Computed values

When CH3CCH adsorbed on the Al/Ru-terminated RuAl(110) surface is calculated with optB88-vdW//rev-vdW-DF2 (remark: the same calculation in rev-vdW-DF2 missed its lab check on binding energies), the harmonic free energy of adsorption at 10 Pa (200 °C) is -1.58 eV, the harmonic free energy of adsorption at 10 Pa (300 °C) is -1.31 eV and the harmonic free energy of adsorption at 10 Pa (400 °C) is -1.04 eV.